Simulation summary

At the r²SCAN level, a neutral Ta-on-Nb antisite (6-fold site) in Ta2Nb3C4 in C2/m (27-atom cell, from the pure elements) shows a formation energy E$_f$ of 0.0 eV.
According to r²SCAN, a neutral Co-on-B antisite defect in cubic Sc$_2$Co$_6$B in Fm$\bar{3}$m, no. 225 (36-atom cell, from the pure elements) (remark: doubtful: the cells may be in different spin or electronic states, so their differences needn't come from the stated change) has a formation energy E$_f$ of -0.2 eV.
At the r2SCAN+SOC level, a neutral Au vacancy (4-fold site) in tetragonal La$_2$RhAu$_3$Zn$_4$ in P$\bar{4}$m2, no. 115 (30-atom cell, from the pure elements) shows a formation energy E$_f$ of 1.4 eV.
According to GGA-PBEsol, a neutral C interstitial in Fe5Al2 in R-3m (28-atom cell, Fe-rich) has a formation energy E$_f$ of 1.0 eV.
According to optB88-vdW, a neutral vanadium vacancy (site 2 of 7) in orthorhombic V$_{13}$Pd$_3$ in Amm2, no. 38 (32-atom cell, V-rich) (remark: doubtful: it includes the strain energy of another functional's geometry) has a formation energy E$_f$ of 1.9 eV.
According to GAM, neutral interstitial As in monoclinic Ga$_6$NP$_2$As$_3$ in C2, no. 5 (36-atom cell, from the pure elements) (remark: doubtful: it includes the strain energy of another functional's geometry) has a formation energy E$_f$ of 4.2 eV.
At the r²SCAN level, a neutral Y vacancy in rhombohedral Y$_2$LuAlO$_6$ in R$\bar{3}$, no. 148 (30-atom cell, from the pure elements) shows a formation energy E$_f$ of 12.8 eV.
According to LDA, the neutral H interstitial in trigonal NbWIrO$_9$ in P3, no. 143 (36-atom cell, from the pure elements) (remark: doubtful: it includes the strain energy of another functional's geometry) has a formation energy E$_f$ of -2.0 eV.
At the MACE-MPA-0+D3(BJ) (machine-learned potential) level, a neutral S vacancy (site 2 of 3) in orthorhombic CdZn$_3$S$_3$Se in Pmm2, no. 25 (32-atom cell, from the pure elements) shows a formation energy E$_f$ of 3.2 eV.
At the r²SCAN level, a neutral Cu vacancy in hexagonal La$_2$Cu$_3$Si in P6$_3$/mmc, no. 194 (36-atom cell, from the pure elements) shows a formation energy E$_f$ of 0.7 eV.
At the HSE level, a neutral Se-on-S antisite defect (next to 2 Cd and 2 Mg) in monoclinic MgCdSSe in Cm, no. 8 (36-atom cell, from the pure elements) shows a formation energy E$_f$ of 0.2 eV.
According to r2SCAN+rVV10, a neutral La vacancy in hexagonal LaAg$_3$In$_2$ in P6$_3$/mmc, no. 194 (36-atom cell, from the pure elements) (remark: doubtful) has a formation energy E$_f$ of 3.3 eV.
According to GGA-PBEsol, a neutral Al-on-Yb antisite in YbAl2Ge2 in P-3m1 (30-atom cell, from the pure elements) has a formation energy E$_f$ of 2.9 eV.
According to GGA-PBEsol, a neutral La vacancy (next to 2 S, 1 Sb and 3 Se) in orthorhombic La$_4$SbSe$_2$S in Imma, no. 74 (32-atom cell, from the pure elements) has a formation energy E$_f$ of 2.8 eV.
According to optB88-vdW, a neutral Pd-on-Ta antisite in Ta3Pd in Pm-3n (32-atom cell, Pd-rich) (remark: doubtful: it includes the strain energy of another functional's geometry) has a formation energy E$_f$ of -0.4 eV.
According to rMS-RPBEl, a neutral Sr vacancy in rhombohedral SrTa$_3$O$_6$ in R3m, no. 160 (50-atom cell, from the pure elements) (remark: doubtful: it includes the strain energy of another functional's geometry) has a formation energy E$_f$ of -3.9 eV.
According to r²SCAN, a neutral Zn vacancy (site 1 of 3) in monoclinic CdHg$_2$Zn$_3$Te$_6$ in Cm, no. 8 (36-atom cell, from the pure elements) has a formation energy E$_f$ of 2.5 eV.
According to r2SCAN+D3(BJ), a neutral S-on-Se antisite defect (site 1 of 3) in trigonal TaSn$_2$S$_3$Se$_3$ in P3m1, no. 156 (36-atom cell, from the pure elements) has a formation energy E$_f$ of -0.4 eV.
According to HSE, a neutral Zr vacancy in rhombohedral Hf$_3$Zr$_3$TaN$_8$ in R$\bar{3}$m, no. 166 (30-atom cell, from the pure elements) (remark: doubtful: it includes the strain energy of another functional's geometry) has a formation energy E$_f$ of 3.1 eV.
At the GGA-PBEsol level, a neutral Cu vacancy in tetragonal Ba$_2$Sr$_2$Cu in P4/mmm, no. 123 (30-atom cell, from the pure elements) shows a formation energy E$_f$ of -0.2 eV.
According to r²SCAN, a neutral Sc vacancy in hexagonal Sc$_3$Ru$_2$IrAl$_3$ in P$\bar{6}$2m, no. 189 (27-atom cell, from the pure elements) has a formation energy E$_f$ of 3.6 eV.
At the PET-OMAD-S (machine-learned potential) level, a neutral Sb-on-Te antisite defect (site 1 of 3) in a sheet of Sb$_4$SeTe$_5$ (20-atom cell, from the pure elements) shows a formation energy E$_f$ of 0.6 eV.
At the PET-OMAD-S (machine-learned potential) level, the neutral B interstitial in orthorhombic YCuSi in Pmmm, no. 47 (24-atom cell, from the pure elements) shows a formation energy E$_f$ of 0.8 eV.
According to r²SCAN, a neutral Zr vacancy in HfZr3N in Pm-3m (40-atom cell, from the pure elements) (remark: doubtful) has a formation energy E$_f$ of 3.9 eV.